{"compound": "monoclinic RbTaO3", "space_group": "C2/m", "system": "Rb vacancy, site 4g at 0 0.23 0, in the growth that favours it most", "method": "r2SCAN with HSE06 band edges", "midgap formation energy [eV]": 0.23}
{"compound": "Pd(NO3)2", "space_group": "P21/c", "system": "interstitial Li", "method": "hybrid DFT (HSE06)", "remark": "further charges may be stable", "trap level E_t − E_v (1+/0) [eV]": 1.57, "trap depth E_c − E_t (1+/0) [eV]": 1.97}
{"compound": "monoclinic HfO2", "system": "interstitial hydrogen atom adjacent to carbon incorporated on the oxygen sublattice", "method": "DFT (r2SCAN)", "remark": "C_O–H_i(+5) may not be converged", "trap level E_t − E_v (5+/3+) [eV]": 1.20}
{"compound": "TlAlGeS3", "space_group": "P2_1/m, no. 11", "system": "sulfur monovacancy, 2e (0.64, 0.25, 0.4)", "method": "r2SCAN with HSE06 band edges", "remark": "further charges may be stable", "trap level E_t − E_v (1+/0) [eV]": 0.40, "trap depth E_c − E_t (1+/0) [eV]": 0.71}
{"compound": "La3AlO6", "space_group": "Cmc2_1, no. 36", "system": "oxygen monovacancy, Wyckoff position 8b at (0.16, 0.01, 0.27)", "method": "hybrid DFT (HSE06)", "trap level E_t − E_v (1−/2−) [eV]": 5.53, "trap depth E_c − E_t (1−/2−) [eV]": 0.27}
{"compound": "Zn(NO3)2", "space_group": "R3, no. 146", "method": "hybrid DFT (HSE06)", "calculated energy band gap of an isolated layer [eV]": 3.52}
{"compound": "NaBa3TaO6", "space_group": "R-3c, no. 167", "system": "barium monovacancy, in the growth regime where the defect forms most readily", "method": "r2SCAN with HSE06 band edges", "midgap formation energy [eV]": 0.63}
{"compound": "4H-SiC", "system": "phosphorus incorporated on the carbon sublattice adjacent to nitrogen incorporated on the carbon sublattice", "method": "hybrid DFT (HSE06)", "defect magnetic moment μ in the q = +2 state [μ_B]": 0, "defect magnetic moment μ in the q = +1 state [μ_B]": 1, "defect magnetic moment μ in the q = 0 state [μ_B]": 0}
{"compound": "ordered Mg0.125Cd0.875Te", "space_group": "F-43m, no. 216", "system": "Te_i migration, path: the easiest", "method": "r2SCAN+rVV10 on a learned potential's paths", "barrier height for migration [eV]": 0.26}
{"compound": "(010)-oriented Ca2AlTaO6 surface", "space_group": "P2_1/c, no. 14", "system": "outermost layer a half-occupied layer of O, subsurface a half-occupied layer of O, Ca, O, AlTa, O, Ca and 2 O, from the bulk band edges", "method": "DFT (r2SCAN)", "electron affinity (EA) [eV]": 3.0}
{"compound": "(101)-oriented aragonite-type BaCO3 surface", "system": "outermost layer 2 O, subsurface BaC, from the bulk band edges", "method": "hybrid DFT (HSE06)", "electron affinity (EA) [eV]": 0.0}
{"compound": "Pb0.75Mn0.25S", "space_group": "Fm-3m, no. 225", "system": "configurationally random alloy", "method": "r2SCAN+rVV10", "average sphere-integrated spin moment magnitude per Mn atom [μ_B]": 4.37}